{"formula": "wurtzite ZnO", "sg": "P63mc", "case": "Ag on Zn's site next to Na on Zn's site, charge 0, spin 1, about Cs symmetry", "xc": "HSE06", "net spin on all the Ag atoms [electrons]": 0.60, "net spin on all the Na atoms [electrons]": 0.00, "net spin on all the O atoms [electrons]": 1.36, "net spin on all the Zn atoms [electrons]": 0.04}
{"formula": "MgO", "sg": "Fm-3m", "case": "Ag on Mg's site, charge +1, spin 1, about Oh symmetry", "xc": "r2SCAN on HSE06 geometries", "net spin on all the Ag atoms [electrons]": 0.75, "net spin on all the Mg atoms [electrons]": 0.01, "net spin on all the O atoms [electrons]": 1.23}